crystal; space group; system; theory; remark; result; measured
orthorhombic Pd2ZnMn; Pmmm; (110) slab, 4.5-Å-thick slab; RPBE; -; WF 4.17 eV; -
orthorhombic ZrGeSi; Fdd2; (010) slab, 4.6-Å-thick slab; PBEsol; doubtful: it includes the strain energy of another functional's geometry; surface energy 1.67 J/m2; -
trigonal Zn5CdSe3Te3; P3m1; Cl-for-Se substitution (Cl_{Se}) (site 1 of 3), substitution level 1/9; PBEsol; -; "a-axis lattice constant 4.209 Å; lattice parameter c 20.65 Å; average of the 4 shortest interatomic distances from the doping site 2.642 Å; ΔV_atom/V_atom 1.476 %"; -
HfTiN2F2; Pm; -; HSE06; -; "computed largest Eg near the Fermi energy 3.163 eV; computed energy gap between occupied and unoccupied states 3.163 eV"; -
tetragonal ordered PbS0.8Te0.2; I4/m; (110) slab, 13.4-Å-thick slab; PBE; doubtful: it includes the strain energy of another functional's geometry; surface energy 0.30 J/m2; -
bcc Fe; -; (111) slab, 4.9-Å-thick slab; PBEsol; doubtful; "electronic density of states near the Fermi level (within about 0.2 eV) 1.172 states/eV per atom; spin polarisation near the Fermi level -32.08 %"; -
hexagonal V3Ta2Si; P6_3/mmc; -; PET-OMat-S (machine-learned potential); -; cell volume per atom 14.8 Å3/atom; -
InAl3C3; P-6m2; -; PBE; -; electronic density of states near the Fermi level (within about 0.4 eV) 0.250 states/eV per atom; -
rhombohedral ordered Mg0.25Zn0.75O; R3m; neutral Zn monovacancy (V_{Zn}) (site 3 of 3), 32-site supercell; PBE; doubtful: the moment doesn't fit the electron count, so bands are partly filled on this k-mesh; "total spin magnetic moment of the cell 1.884 μ_B; maximum site-projected spin moment 0.361 μ_B"; -
hexagonal BiBaNa; P-62m; (10-10) slab, 14.8-Å-thick slab; PET-OMat-S+D3(BJ) (machine-learned potential); -; surface energy 0.61 J/m2; -
Al2GaTi3; -; (001) surface slab, thickness ≈ 14 Å, indexed as {101} in the underlying tetragonal cell; rev-vdW-DF2; -; computed band gap 0.00 eV; -
tetragonal ordered PbSe0.5S0.5; P4/mmm; -; PBE; -; compression modulus 49 GPa; -
wurtzite InP; -; (10-10) slab, 10.8-Å-thick slab; r2SCAN; -; CBM depth below vacuum 3.92 eV; InP (F-43m): electron affinity = 4.5 eV
orthorhombic SiO2; Pna2_1; (100) slab, 5.1-Å-thick slab; LDA; doubtful: it includes the strain energy of another functional's geometry; surface energy 0.82 J/m2; SiO2 (phase not stated): mean surface energy = 0.287 J/m²
monoclinic ordered BeGeAs0.5P1.5; Pm; -; optB88-vdW; doubtful: it includes the strain energy of another functional's geometry; ΔH_mix relative to BeGeAs2 (R3m) and BeGeP2 (R3m) 1.929 meV atom⁻¹; -
monoclinic Mo2WS6; Cm; free-standing 2D crystal, 3-layer slab; r²SCAN+D3(BJ); -; energy of cleavage 0.48 J/m2; -
HfNbS4; P2/m; sheet, 4 layers; PBE+D3(BJ); -; "nearest-neighbor distance averaged over all atoms 2.485 Å; thickness excluding van der Waals radii 20.24 Å; average layer-to-layer distance 5.733 Å"; -
PtCuAl3; P3m1; -; LDA; doubtful: it includes the strain energy of another functional's geometry; heat of formation -0.57 eV/atom; -
monoclinic CsHSO4; P2_1/c; Rb-for-Cs substitution (Rb_{Cs}), substitution level 1/4; PBEsol; -; "computed largest Eg near the Fermi energy 5.619 eV; computed energy gap between occupied and unoccupied states 5.619 eV"; -
monoclinic ordered Hg0.4Zn0.6S; Cm; neutral S monovacancy (V_{S}) (site 4 of 5), 30-atom host supercell, chemical potentials taken from the elemental phases; PBEsol; -; formation energy 2.23 eV; -
hexagonal CuAl; P-6m2; (11-20) slab, 4.1-Å-thick slab; LDA; doubtful: it includes the strain energy of another functional's geometry; surface energy 1.47 J/m2; -
monoclinic CoNiB2; P2_1/m; -; r2SCAN; -; "a-axis lattice constant 3.886 Å; b 2.979 Å; lattice parameter c 5.636 Å; ρ 7.451 g/cm^3; nearest-neighbor distance averaged over all atoms 1.933 Å; lattice angle β of the conventional cell 107.9 degrees"; -
CSi7; R3; Al substituting for Si (site 2 of 3), 1 in 28; GFN1-xTB (tight binding); -; electronic density of states near the Fermi level (within about 0.4 eV) 0.248 states/eV per atom; -
C15 Al2Ca; Fd-3m; -; PBEsol; -; a-axis lattice constant 7.949 Å; a = 8.04 Å (C15 (Cu2Mg type), diffraction)
rhombohedral YGdSb2; R-3m; -; r²SCAN+D3(BJ); -; magnetic moment per atom 1.75 μ_B/atom; -
trigonal ordered In0.75Ga0.25Se0.75S0.25; P3m1; Sb-for-S substitution (Sb_{S}), -3% biaxial strain in the (0001) plane (indexed on the ordered cell), 1 in 4; MACE-MPA-0 (machine-learned potential); doubtful: it includes the strain energy of another functional's geometry; ΔE_sub 1.64 eV; -
monoclinic ordered Ga0.2Al0.8P; Cm; Si-for-P substitution (Si_{P}) (site 3 of 5), substitution level 1/15; optB88-vdW; doubtful: it includes the strain energy of another functional's geometry; ΔE_sub 2.45 eV; -
monoclinic ReWS2Se2; Pm; -; r²SCAN+rVV10; -; electronic density of states near the Fermi level (within about 0.4 eV) 0.375 states/eV per atom; -
orthorhombic ordered TiGa0.5Al0.5; Pmmm; -; PBE; -; "a-axis lattice constant 2.833 Å; b 4.021 Å; lattice parameter c 5.622 Å; ρ 4.989 g/cm^3; nearest-neighbor distance averaged over all atoms 2.807 Å; shortest interatomic distance 2.802 Å"; -
rhombohedral FeBiO3; -; -; WC; not the ground state; magnetic moment per atom 0.80 μ_B/atom; FeBiO3 (perovskite): saturation moment per atom = 0.01 μB (in a saturating field, 5 K, weak ferromagnetism of canted antiferromagnet, epitaxial film, SQUID magnetometry)
monoclinic WNbO4; Cm; free-standing 2D crystal, 2-layer slab; PBE; -; WF 7.24 eV; -
tetragonal ordered CdS0.5Se0.5; P-4m2; Sb-for-Se substitution (Sb_{Se}), substitution level 1/8; PET-OMat-S (machine-learned potential); -; ΔE_sub 2.15 eV; -